First-principles data

Crystal & Space group & System & Functional & Remark & Substitution energy [eV] \\
\hline
silicon(IV) oxide & P21/c & Ga atom occupying a Si lattice site (site 3 of 4), 1 of 16 replaced & r2SCAN+D3(BJ) & doubtful: it includes the strain energy of another functional's geometry & 6.19 \\
La6NbO12 & R-3 & Ca atom occupying a La lattice site, 1 of 12 replaced & GGA-PBEsol & - & 3.67 \\